DFT results

At the DFT (r2SCAN) level, Na2AlSi3ON5 (Pc, #7) shows a smallest cell that fits GaN(0001) within 2% of 53 Å² and a strain at the best simple match to GaN(0001) of 14.0 %.
At the r2SCAN+rVV10 level, V(110) deposited on SrF2(111) (fluorite structure) (remark: this method failed a lab check: a work of adhesion's change between two substrates) shows a work of separation of 0.700 J/m², a work of adhesion (at most twice the metal's surface energy) of 0.695 J/m² and a contact angle of 140 degrees.